r²SCAN predicts that ZnO (wurtzite), Mg content 58.3% of cation sites (cell and ions relaxed to zero stress, single Mg$_{28}$Zn$_{20}$O$_{48}$ SQS cell) (remark: the same calculation in r2SCAN+rVV10 missed its lab check) has an optical permittivity perpendicular to c of 3.27 and an optical permittivity along c of 3.34. LDA predicts that Ca/Hf co-substituted wurtzite AlN with cation-site fractions of 8.33% Ca and 8.33% Hf ((0001) film, in-plane biaxial strain -2%, a single quasi-random Al$_{40}$Ca$_4$Hf$_4$N$_{48}$ configuration) (remark: the same calculation in r2SCAN+rVV10 missed its lab check) has an optical permittivity perpendicular to c of 4.93 and an optical permittivity along c of 5.20. LDA predicts that wurtzite-type AlN substituted with beryllium on 6.25% of the cation sites and compensating nitrogen vacancies on 2.08% of the nitrogen sites (cell and ions relaxed to zero stress, single Al$_{45}$Be$_3$N$_{47}$ SQS cell) (remark: the same calculation in r2SCAN+rVV10 missed its lab check) has an optical permittivity perpendicular to c of 4.51 and an optical permittivity along c of 4.76. r2SCAN+rVV10 gives wurtzite GaN with Mg on 25% of the cation sites and Ge on 25% of the cation sites (stress-free, one quasi-random Ga24Mg12Ge12N48 cell) (remark: this method missed its lab check) an optical permittivity perpendicular to c of 5.23 and an optical permittivity along c of 5.40. LDA predicts that Zn/V co-substituted wurtzite AlN with cation-site fractions of 8.33% Zn and 4.17% V (cell and ions relaxed to zero stress, single Al$_{42}$Zn$_4$V$_2$N$_{48}$ SQS cell) (remark: the same calculation in r2SCAN+rVV10 missed its lab check) has an optical permittivity perpendicular to c of 5.01 and an optical permittivity along c of 5.26. r²SCAN gives Zn/Mo co-substituted wurtzite GaN with cation-site fractions of 6.25% Zn and 2.08% Mo (cell and ions relaxed to zero stress, single Ga$_{44}$Zn$_3$MoN$_{48}$ SQS cell) (remark: the same calculation in r2SCAN+rVV10 missed its lab check) an optical permittivity perpendicular to c of 5.68 and an optical permittivity along c of 5.92. LDA gives AlN (wurtzite), Ga content 16.7% of cation sites (cell and ions relaxed to zero stress, single Al$_{40}$Ga$_8$N$_{48}$ SQS cell) (remark: the same calculation in r2SCAN+rVV10 missed its lab check) an optical permittivity perpendicular to c of 4.63 and an optical permittivity along c of 4.83. r²SCAN predicts that ZnO (wurtzite), Mg content 33.3% of cation sites ((0001) film, in-plane biaxial strain -2%, a single quasi-random Zn$_{32}$Mg$_{16}$O$_{48}$ configuration) (remark: the same calculation in r2SCAN+rVV10 missed its lab check) has an optical permittivity perpendicular to c of 3.61 and an optical permittivity along c of 3.72. LDA predicts that GaN (wurtzite), Y content 16.7% of cation sites ((0001) film, in-plane biaxial strain +1%, a single quasi-random Ga$_{40}$Y$_8$N$_{48}$ configuration) (remark: the same calculation in r2SCAN+rVV10 missed its lab check) has an optical permittivity perpendicular to c of 6.19 and an optical permittivity along c of 6.24. PBEsol predicts that Al$_{0.67}$Sc$_{0.33}$N (wurtzite), B content 8.33% of cation sites ((0001) film, in-plane biaxial strain +3%, a single quasi-random Al$_{28}$Sc$_{16}$B$_4$N$_{48}$ configuration) (remark: the same calculation in r2SCAN+rVV10 missed its lab check) has an optical permittivity perpendicular to c of 5.67 and an optical permittivity along c of 6.13. r²SCAN gives AlN (wurtzite), La content 33.3% of cation sites ((0001) film, in-plane biaxial strain +3%, a single quasi-random Al$_{32}$La$_{16}$N$_{48}$ configuration) (remark: the same calculation in r2SCAN+rVV10 missed its lab check) an optical permittivity perpendicular to c of 5.91 and an optical permittivity along c of 5.86. LDA gives La-doped wurtzite AlN (25% of cations replaced), dopants in full columns along [0001] (σ = 0, Al$_{36}$La$_{12}$N$_{48}$ supercell) (remark: the same calculation in r2SCAN+rVV10 missed its lab check) an optical permittivity perpendicular to c of 6.17 and an optical permittivity along c of 5.91. r²SCAN gives wurtzite-structure AlN with 6.25% anion-site occupancy by oxygen and 2.08% charge-compensating metal-site vacancies ((0001)-oriented film, -2% biaxial strain, Al$_{47}$N$_{45}$O$_3$ supercell) (remark: the same calculation in r2SCAN+rVV10 missed its lab check) an optical permittivity perpendicular to c of 4.03 and an optical permittivity along c of 4.25. r2SCAN+rVV10 gives wurtzite AlN with Sc on 16.7% of the cation sites ((0001) film at +3% biaxial strain, one quasi-random Al40Sc8N48 cell) (remark: this method missed its lab check) an optical permittivity perpendicular to c of 4.67 and an optical permittivity along c of 4.89. PBEsol predicts that wurtzite GaN with Ca on 8.33% of the cation sites and Ge on 8.33% of the cation sites (stress-free, one quasi-random Ga40Ca4Ge4N48 cell) (remark: the same calculation in r2SCAN+rVV10 missed its lab check) has an optical permittivity perpendicular to c of 6.04 and an optical permittivity along c of 6.21. PBEsol predicts that wurtzite AlN with Mg on 8.33% of the cation sites and Si on 8.33% of the cation sites ((0001) film at 0% biaxial strain, one quasi-random Al40Mg4Si4N48 cell) (remark: the same calculation in r2SCAN+rVV10 missed its lab check) has an optical permittivity perpendicular to c of 4.58 and an optical permittivity along c of 4.82.